Calculated properties

crystal & symmetry & functional & minimum distance from Cl to its nearest neighbors [angstrom] & maximum first-shell bond length around chlorine [angstrom] \\
\hline
α-MoCl$_{3}$ & - & rVV10 & 2.394 & 2.544 \\
CaMgCl4 & C2/m & PBE+D3(BJ) & 2.496 & 2.737 \\